When orthorhombic CaPtSi (space group Pnma) (r2SCAN-optimized geometry with lattice parameters b < a < c) is calculated with PBEsol + Boltzmann transport with a constant relaxation time (remark: the same calculation in r2SCAN missed its lab check on Hall coefficients for a constant mean free path; a component's sign depends on the scattering that is assumed), the ordinary weak-field Hall coefficient at 295 K (negative if electron-like) (field along a) is 3.38 ×10⁻¹⁰ m³/C, the ordinary weak-field Hall coefficient at 295 K (negative if electron-like) (field along b) is -2.61 ×10⁻¹⁰ m³/C, the ordinary weak-field Hall coefficient at 295 K (negative if electron-like) (field along c) is 1.33 ×10⁻¹⁰ m³/C and the ordinary weak-field Hall coefficient at 295 K (negative if electron-like) (averaged over directions) is 0.700 ×10⁻¹⁰ m³/C.
We ran PBEsol + Boltzmann transport with a constant relaxation time on orthorhombic LuNiGa4 (space group Cmcm) (r2SCAN-optimized geometry with lattice parameters a < c < b) (remark: the same calculation in r2SCAN missed its lab check on Hall coefficients for a constant mean free path; so anisotropic that a polycrystal's value can lie far from the mean) and found that its ordinary weak-field Hall coefficient at 295 K (negative if electron-like) (field along a) is 1.34 ×10⁻¹⁰ m³/C, its ordinary weak-field Hall coefficient at 295 K (negative if electron-like) (field along b) is 2.37 ×10⁻¹⁰ m³/C, its ordinary weak-field Hall coefficient at 295 K (negative if electron-like) (field along c) is 0.760 ×10⁻¹⁰ m³/C and its ordinary weak-field Hall coefficient at 295 K (negative if electron-like) (averaged over directions) is 1.49 ×10⁻¹⁰ m³/C.
We ran PBEsol + Boltzmann transport with a constant relaxation time on orthorhombic BaRu3Sn6 (space group Cmcm) (r2SCAN-optimized geometry with lattice parameters c < a < b) (remark: the same calculation in r2SCAN missed its lab check on Hall coefficients for a constant mean free path; so anisotropic that a polycrystal's value can lie far from the mean) and found that its ordinary weak-field Hall coefficient at 295 K (negative if electron-like) (field along a) is -12.5 ×10⁻¹⁰ m³/C, its ordinary weak-field Hall coefficient at 295 K (negative if electron-like) (field along b) is 9.84 ×10⁻¹⁰ m³/C, its ordinary weak-field Hall coefficient at 295 K (negative if electron-like) (field along c) is 26.9 ×10⁻¹⁰ m³/C and its ordinary weak-field Hall coefficient at 295 K (negative if electron-like) (averaged over directions) is 8.07 ×10⁻¹⁰ m³/C.
When YNi4P2 (space group P42/mnm) (r2SCAN structure) is calculated with LAK + Boltzmann transport with a constant relaxation time (remark: the same calculation in r2SCAN missed its lab check on Hall coefficients for a constant mean free path), the ordinary weak-field Hall coefficient at 295 K (negative if electron-like) (field along a) is 2.81 ×10⁻¹⁰ m³/C, the ordinary weak-field Hall coefficient at 295 K (negative if electron-like) (field along c) is 8.68 ×10⁻¹⁰ m³/C and the ordinary weak-field Hall coefficient at 295 K (negative if electron-like) (averaged over directions) is 4.76 ×10⁻¹⁰ m³/C.
When AuCu3-type LuGa3 (crystal structure from r2SCAN) is calculated with HSE06 + Boltzmann transport with a constant mean free path (remark: the same calculation in r2SCAN missed its lab check), the ordinary weak-field Hall coefficient at 295 K (negative if electron-like) is -0.344 ×10⁻¹⁰ m³/C.
When cubic TiCr2 (space group Fd-3m) (crystal structure from r2SCAN) is calculated with HSE06 + Boltzmann transport with a constant mean free path (remark: the same calculation in r2SCAN missed its lab check; the mean Hall coefficient's sign depends on the scattering that is assumed), the ordinary weak-field Hall coefficient at 295 K (negative if electron-like) is -2.15 ×10⁻¹⁰ m³/C.
When cubic Sc3GaC (space group Pm-3m) (crystal structure from r2SCAN) is calculated with LAK + Boltzmann transport with a constant mean free path (remark: the same calculation in r2SCAN missed its lab check; its Fermi surface is small, so slight doping could change this greatly), the ordinary weak-field Hall coefficient at 295 K (negative if electron-like) is -130 ×10⁻¹⁰ m³/C.
When cubic AgTe3 (space group Im-3m) (crystal structure from r2SCAN) is calculated with LAK + Boltzmann transport with a constant mean free path (remark: the same calculation in r2SCAN missed its lab check; without dispersion, so weakly bound layers or chains may lie too far apart; the lattice has imaginary phonons at 295 K in one or more functionals), the ordinary weak-field Hall coefficient at 295 K (negative if electron-like) is -1.34 ×10⁻¹⁰ m³/C.